{"formula": "cubic Cs2AgScF6", "sg": "Fm-3m", "xc": "AFQMC on the volume (against r2SCAN)", "volume correction ΔV/V from AFQMC [%]": -1.6}
{"formula": "scheelite-type ZrSiO4", "xc": "AFQMC on the volume (against r2SCAN)", "volume correction ΔV/V from AFQMC [%]": -0.9}